{"compound": "MoN", "space_group": "#62", "system": "Rh hopping between interstitial positions, axes b < c < a", "method": "optB86b-vdW on r2SCAN geometries", "remark": "not checked against measurements; the perfect host can distort, which makes this less sure", "activation energy for migration in the [010] direction [eV]": 1.95, "migration barrier in all three dimensions [eV]": 2.28, "dissolution energy of Rh at the rate-limiting saddle point (reference: bulk rhodium) [eV]": 9.14}
{"compound": "θ-Al2O3", "space_group": "#12", "system": "Hf–vacancy complex (Hf_Al–V_O), charge 0, spin 1/2, on the Al site with 6 O at a mean 1.93 Å and the O site with 3 Al at a mean 1.79 Å, about Cs symmetry, nucleus: Al with 6 O at 1.86 to 2.02 Å, 3.21 Å from the atom with the most spin, mean of 2 alike", "method": "HSE06 hybrid DFT", "quadrupole coupling constant CQ(²⁷Al) [MHz]": 3.36, "asymmetry parameter η": 0.12, "Voronoi spin population of the atom [electrons]": 0.002, "s contribution to the site's PAW-sphere spin magnetisation [electrons]": 0.001, "atomic p spin population ρp (PAW sphere) [electrons]": 0.001}
{"compound": "wurtzite AlN", "space_group": "#186", "system": "Al-site Ag (Ag_Al), charge +1, spin 3/2, about C3v symmetry, nucleus: Al with 4 N at 1.87 to 1.89 Å, 3.17 Å from the atom with the most spin, mean of 6 alike", "method": "PBEsol on HSE06 geometries", "remark": "the isotropic part lacks core polarization", "²⁷Al Fermi contact coupling A_iso [MHz]": -3.44, "²⁷Al anisotropic hyperfine constant b (A∥ = a + 2b) [MHz]": 0.53}
{"compound": "diamond cubic Si", "space_group": "Fd-3m", "system": "Pt on Si's site next to interstitial C, net spin 1 μB at charge +1 and 0 μB at charge 0, in a metastable form at charge 0", "method": "HSE06 hybrid DFT", "remark": "the same atoms are lower as another defect; a lower electronic state was found; such energies were too low in their lab check", "vertical photoluminescence energy for electron capture at charge +1 [eV]": 0.64, "E_opt (vertical), electron photoionization to the conduction band from charge 0 [eV]": 0.82, "classical (Franck-Condon) emission energy for radiative hole capture at charge 0 [eV]": 0.32, "vertical optical transition energy for hole ionization at q = +1 [eV]": 0.50}
{"compound": "amorphous In-Zn mixed oxide with a molar In-to-Zn ratio of 1:3", "system": "O atom (bonded to 4 Zn; 3.26 Å from the defect) (the higher in coupling of 2 such) at an O vacancy with one H 3.5 Å away (charge -1; as H on metal; the missing O was bonded to 1 In and 3 Zn; the metals nearest to the vacant site are Zn at 1.5 Å, Zn at 2.0 Å, Zn at 2.1 Å, In at 2.1 Å and In at 3.5 Å)", "method": "r2SCAN meta-GGA", "remark": "such values missed their lab check; a learned potential made the glass; it may ionize in a larger cell; metals trap two of the electrons, and in HSE06 such forms are almost never as stable as charge +1", "¹⁷O quadrupole coupling constant (C_Q) [MHz]": 1.76, "electric field gradient asymmetry parameter": 0.40}
{"compound": "monoclinic ZrO2(010) between TiN(001) electrodes with 5.5 more O per nm²", "system": "Zr atom (bonded to 6 O at 2.07 to 2.33 Å and 1 N at 2.35 Å; bonded to the added N; 3.0 Å into the monoclinic ZrO2(010) from the electrode's outer plane) at N on O's site (0.7 Å outside the electrode's outer plane) in a stack", "method": "PBEsol ΔSCF on r2SCAN geometries", "remark": "atoms' shifts narrowly missed their lab check; one small model of the interface; includes a wider rearrangement of the stack; atoms move off their sites; a final state screened by an electron from the metal, up to 1 eV under the poorly screened one; the oxide's binding energies are probably too high", "Zr 3d binding energy relative to gas-phase ZrF4 (solid referenced to the Fermi level, gas to the vacuum level) [eV]": -9.17}
{"compound": "O interstitial near the Al2O3/Al0.25Ga0.75N(0001) interface", "system": "5.4 Å into the Al0.25Ga0.75N from interface 2, the N face, (000-1), of Al0.25Ga0.75N against Al2O3, bonded to 2 Al + 2 Ga at charge +2, bonded to 2 Al + 1 N at charge 0", "method": "r2SCAN meta-GGA", "remark": "one site in one model; shallow levels aren't counted; includes a wider rearrangement of the stack; the defect moves or rebonds away from this site", "preferred charge state in the p-type limit (Fermi level at the Al0.25Ga0.75N VBM) [e]": 2, "q(EF = E_CBM), Al0.25Ga0.75N [e]": 0.00}
{"compound": "amorphous In-Ga oxide (In:Ga = 1:5)", "system": "O atom (bonded to 3 Ga; 2.04 Å from the defect) at an O vacancy with two H 4.0 and 5.8 Å away (charge +2; as one H on metal and a hydroxyl; the missing O was bonded to 3 Ga; the metals nearest to the vacant site are Ga at 2.1 Å, Ga at 2.2 Å, Ga at 2.6 Å, Ga at 2.8 Å and Ga at 3.0 Å)", "method": "r2SCAN meta-GGA", "remark": "such values missed their lab check; a learned potential made the glass; includes a lasting rearrangement of the glass", "¹⁷O quadrupole coupling constant (C_Q) [MHz]": 4.88, "electric field gradient asymmetry parameter": 0.08}
{"compound": "the reaction RhCp(CO)2* → RhCp(CO)* + CO* on Rh(211) precovered with 11.2 H per nm²", "system": "1.78 nm² cell", "method": "harmonic transition-state theory on rev-vdW-DF2", "remark": "this method missed its lab check on clean surfaces' barriers; an adsorbate's ring lies on the surface, and has nearly left its metal; may be too fast, as any rise to the separated fragments isn't counted", "log10(kf/s⁻¹) at 200 °C": 10.9, "log10(kf/s⁻¹) at 300 °C": 11.3, "log10(kf/s⁻¹) at 400 °C": 11.6}
{"compound": "Ge on Ga's site with added H near the interface of Al2O3 on cation-terminated In0.5Ga0.5As(001)", "system": "depth 3.6 Å in In0.5Ga0.5As from interface 1, upper cation-terminated In0.5Ga0.5As(001)/Al2O3 interface", "method": "r2SCAN meta-GGA", "remark": "one site in one model; the passivant doesn't stay bonded at the defect; includes a wider rearrangement of the stack; not checked against measurements", "passivation reaction energy relative to H2 molecules, with the Fermi level at In0.5Ga0.5As midgap (negative if exothermic) [eV]": 0.71}
{"compound": "slab model of the antipolar orthorhombic Pbca Hf0.5Zr0.5O2 (100) surface (free-standing, 6 cation layers)", "system": "indices based on a 10.0 × 5.2 × 5.1 Å unit cell, layered Hf/Zr ordering, 3 adsorbed H2O per face, 27 Å² surface cell", "method": "r2SCAN+rVV10", "remark": "not checked against measurements", "average bond length of 4-fold coordinated surface O [Å]": 2.17, "average Bader charge of 4-fold coordinated surface O [e]": -1.34, "average M–OH bond length for surface OH coordinated to 1 cation [Å]": 2.02, "average Bader charge of surface OH bonded to 1 cation [e]": -0.66, "average bond length of surface OH bridging 2 metal atoms [Å]": 2.15, "average Bader charge of surface OH bonded to 2 cations [e]": -0.68}
{"compound": "the reaction Cu(dmap)2* + H* → Cu(dmap)* + Hdmap* on Al/Cu-terminated η2-CuAl(001) (axes b < c < a)", "system": "Hdmap: 1-dimethylamino-2-propanol, dmap: 1-dimethylamino-2-propoxide", "method": "r2SCAN+rVV10//rev-vdW-DF2", "remark": "the same calculation in rev-vdW-DF2 missed its lab check", "energy barrier measured from the isolated adsorbed reactants [eV]": 2.01}
{"compound": "TiN(111), with a full layer of NH in the places of the next N", "system": "surface Ti atom (bonded to 3 N, and to F of the adsorbate; 0.7 Å above the adsorbate-free surface's top heavy atom) beside adsorbed atomic F, coverage 1.08 per nm²", "method": "r2SCAN ΔSCF on r2SCAN+rVV10 geometries", "remark": "its lab check passed, but had no case like this; an idealized termination; a bond of the surface opens", "Ti 2p3/2 chemical shift referenced to the substrate's own Ti 2p3/2 line [eV]": 1.14, "initial-state contribution to the substrate-referenced titanium 2p3/2 binding-energy shift [eV]": 0.77, "screening component of the substrate-referenced titanium 2p3/2 binding-energy shift [eV]": 0.37}
{"compound": "monoclinic ZrO2", "space_group": "P21/c", "system": "Nb on Zr's site next to interstitial F, charge -2, spin 1, about C1 symmetry, nucleus: F with 3 Zr at 2.20 to 2.40 Å and 5 O at 2.30 to 2.53 Å, part of the defect, 3.28 Å from the atom with the most spin", "method": "HSE06 hybrid DFT", "remark": "in a test radical the isotropic part was over 25% off the all-electron value", "a_iso(¹⁹F) [MHz]": 1.65, "anisotropic ¹⁹F hyperfine constant b (A∥ = a + 2b) [MHz]": 2.71}
{"compound": "TaSi2", "space_group": "#180", "system": "suspended (10-10)-oriented film, 1.61 nm in thickness,, 23 atomic layers, symmetric Si termination, as-cut d12 = 0.66 Å to the subsurface Si layer", "method": "r2SCAN meta-GGA", "remark": "this method missed its lab check on elements' work functions", "electron work function [eV]": 4.45}
{"compound": "NbB2", "space_group": "#191", "system": "Nb-site Zn (Zn_Nb)", "method": "optB86b-vdW on r2SCAN geometries", "remark": "not checked against measurements", "defect formation energy of dissolved Zn, chemical potentials fixed by bulk Zn and bulk Nb [eV]": 3.10}
{"compound": "nonpolar Pbcn phase of Hf0.5Zr0.5O2 with 6.25% cation-site Al and 3.12% anion-site Cl substitution", "system": "no applied stress, one SQS realization with cell contents Hf15Zr15Al2O62Cl2", "method": "DFT (PBEsol)", "remark": "not checked against measurements", "energy relative to the polar orthorhombic Pca2_1 phase [meV per formula unit]": 39.4}
{"compound": "amorphous In-Ga mixed oxide with a molar In-to-Ga ratio of 2:1", "system": "O atom (bonded to 3 In and 1 Ga; 3.10 Å from the defect) at interstitial H (charge -1; as a hydroxyl; nearest metals Ga at 2.4 Å, In at 2.5 Å, In at 2.7 Å, In at 2.9 Å and In at 3.0 Å)", "method": "HSE06 on r2SCAN geometries", "remark": "such values missed their lab check; a learned potential made the glass; the structure isn't a minimum in HSE06; it may ionize in a larger cell; metals trap two of the electrons, and in HSE06 such forms are almost never as stable as charge +1", "¹⁷O quadrupole coupling constant (C_Q) [MHz]": 1.92}
{"compound": "InGaZnO4", "space_group": "P2/m", "system": "Li on Zn's site next to W on In's site, Ga and Zn ordered in rows, charge 0, spin 1, on the In site with 6 O at a mean 2.19 Å, about C1 symmetry, nucleus: Zn with 4 O at 1.96 to 2.03 Å, 3.55 Å from the atom with the most spin", "method": "r2SCAN on HSE06 geometries", "remark": "sensitive to the k-mesh; the isotropic part lacks core polarization", "⁶⁷Zn Fermi contact parameter a [MHz]": 3.63, "axial component (A∥ − A_iso)/2 of the ⁶⁷Zn hyperfine tensor [MHz]": 0.18}
{"compound": "Co4 adsorbed on the α-cristobalite SiO2(101) surface with 4.9 Si-H groups per nm²", "system": "lowest-lying isomer found, unreacted with the support", "method": "r2SCAN+rVV10", "remark": "this method missed its lab check; rests on an intact structure that is metastable against reacting with the surface", "energy gain per atom on clustering of isolated adatoms (positive if clustering is favorable) [eV]": 1.94, "energy to remove one atom from the cluster as an isolated adatom [eV]": 2.95, "average energy per atom needed to remove all atoms of the cluster from the surface to vacuum as free atoms [eV]": 2.38, "splitting energy into 2-atom + 2-atom adsorbed clusters [eV]": 3.14}
{"compound": "amorphous In-Ga-Zn-O (In:Ga:Zn = 1:1:2)", "system": "O atom (bonded to 2 In, 1 Ga and 1 Zn at 1.91 to 2.17 Å), pristine structure from quench run 7", "method": "LAK on r2SCAN geometries", "remark": "such values missed their lab check; a learned potential made the glass", "¹⁷O quadrupole coupling constant (C_Q) [MHz]": -0.92}
{"compound": "(-111) face of monoclinic-phase HfO2 hydroxylated to 2.3 terminal and 2.3 bridging OH nm⁻² with 2.3 coadsorbed H2O nm⁻²", "system": "C atom (in C6H18N3Zr; bonded to 3 H and N; one of 6 alike) of the adsorbed product of the step O-H* + Zr(NMe2)4 → O-Zr(NMe2)3* + HNMe2, θ = 0.76 nm⁻²", "method": "HSE06 ΔSCF on r2SCAN+rVV10 geometries", "remark": "not checked against measurements; the product may have lower forms", "C 1s BE shift relative to the average over 8 C atoms with 3 H and one N neighbor in free Zr(NMe2)4 molecules [eV]": -0.43}
{"compound": "gaseous RhH(CH2CHCH2)Br(CO)", "method": "ωB97X-D3(BJ)", "molecular dipole moment [D]": 5.61}
{"compound": "Ni2Si", "space_group": "Pnma", "system": "Rh migration by the vacancy mechanism, on Ni's site, paired with a vacancy of Ni, axes b < a < c, rich limits set by the pure elements or spontaneous vacancies, ignoring other compounds", "method": "optB86b-vdW on r2SCAN geometries", "remark": "the same calculation in r2SCAN missed its lab check; diffusion in real samples may be far faster", "diffusion activation energy at the equilibrium vacancy concentration under Ni-rich conditions [eV]": 2.26, "diffusion activation energy at the equilibrium vacancy concentration under Si-rich conditions [eV]": 1.46}
{"compound": "(010) face of orthorhombic NiSi (Pnma, b shortest), initially bare, with sulfur adsorbed at an areal density of 3.5 atoms nm⁻²", "system": "removal of one surface atom as SiS(g), 1.13 nm² supercell", "method": "RPBE//r2SCAN+rVV10", "remark": "not checked against measurements; a rebuilt layer, which a real surface needn't reach; an upper bound; the starting surface has a lower form", "ΔE_removal at the most favorable site found, with any ligands drawn from the surface [eV]": 3.74}
{"compound": "the reaction CH3N(CH3)CH2CH(O)N(CH3)CH3* → CH3N(CH3)CH(O)CHN(CH3)CH3* + H* on Co(0001)", "method": "harmonic transition-state theory on rev-vdW-DF2", "remark": "this method missed its lab check on barriers", "log10(kf/s⁻¹) at 200 °C": 2.1, "log10(kf/s⁻¹) at 300 °C": 3.8, "log10(kf/s⁻¹) at 400 °C": 5.0, "log₁₀(k_−1/s⁻¹), reverse step, per site with θ = 1 for each reacting adsorbate, T = 300 °C": 5.4}
{"compound": "adsorbate-free β-Si3N4(0001)", "system": "C atom (in C6H17N2Si; bonded to 2 H and Si, and to Si of the surface) of reacted SiMe2(NMe2)2 (split into C6H17N2Si (on N and Si) and H (on N)), θ = 0.67 nm⁻²", "method": "r2SCAN+rVV10", "remark": "the surface is metastable, as it has a lower form; other products may be lower", "C-H bond length (min) [Å]": 1.09, "C-H bond length (max) [Å]": 1.10, "C–Si bond length [Å]": 1.96, "C(adsorbate)-Si(surface) bond distance [Å]": 1.89, "Δz above the uppermost heavy atom of the adsorbate-free surface [Å]": 1.2}
{"compound": "the reaction CH3F* → CH3* + F* on Hf/N-terminated HfN(100)", "method": "harmonic transition-state theory on rev-vdW-DF2", "remark": "this method missed its lab check on barriers; a structure isn't fully relaxed", "log10(kf/s⁻¹) at 200 °C": 10.5, "log10(kf/s⁻¹) at 300 °C": 11.0, "log10(kf/s⁻¹) at 400 °C": 11.3, "log₁₀(k_−1/s⁻¹), reverse step, per site with θ = 1 for each reacting adsorbate, T = 300 °C": -17.2, "log10 γ at 300 °C, γ = reaction probability per gas-surface collision": -0.4}
{"compound": "a shorted capacitor of polar (Pca21) Hf0.5Zr0.5O2 (001) between O-ended IrO2(100) electrodes", "system": "8 cation planes thick, ordered alloy, rutile IrO2 strained to fit the film, abrupt single-domain model, polarization counted from cubic fluorite, with 1/2 O added and 1/2 H added for each outermost cation at its top interface, polarized toward the top interface", "method": "PBEsol with a finer k-mesh on r2SCAN+rVV10 geometries", "remark": "the same calculation in HSE06 missed its lab check; sensitive to spin", "electron barrier Φe at the interface with negative bound polarization charge [eV]": 3.10, "φBn at the interface where P points from the film into the electrode [eV]": 3.23, "Φp (P pointing away from the interface) [eV]": 0.96, "hole SBH at the interface on the head side of the polarization vector [eV]": 0.83}
{"compound": "the reaction SiHCl3* → SiHCl2* + Cl* on Si-terminated NiSi2(111) precovered with 5.2 CH2CHCH2 per nm²", "system": "1.15 nm² cell", "method": "harmonic transition-state theory on r2SCAN+rVV10//rev-vdW-DF2", "remark": "the same calculation in rev-vdW-DF2 missed its lab check on clean surfaces' barriers; the layer has a lower arrangement that the search missed; the surface itself rearranges; the search may have missed a lower arrangement of the layer; the barrier may be too low, as DFT didn't follow the whole path", "log10(sr) at 300 °C, with sr the reactive sticking coefficient without blocking by the layer": -20.5}
{"compound": "organosilicate glass (SiCOH) with one methyl group to each Si (modelled as Si22C22O33H66)", "system": "reaction Si-CH3 + HBr → Si-Br + CH4 of one molecule with one Si-CH3 bond, at one 1.84 Å bond picked for a low transition state, with the attacked Si bonded to 3 O and 1 C, and the leaving C to 3 H and 1 Si at angles of 111°, 111° and 112° to the bond, before the molecule comes", "method": "r2SCAN+rVV10", "remark": "the glass is a bond-switching model", "q_Bader(attacked Si) [e]": 3.14, "Bader charge of the leaving carbon [e]": -0.73}
{"compound": "a bilayer of ZrSSe (Se-Zr-S from the bottom) on SnSe2 in AbC CaB stacking", "system": "sites lettered from the bottom, anions in capitals, strained to a common lattice", "method": "rev-vdW-DF2", "remark": "not checked against measurements; sensitive to the choice of valence shells", "E − E(AbC AbC) [meV per unit cell]": 87.96, "distance from the top atomic plane of the lower layer to the bottom atomic plane of the upper layer [Å]": 3.639}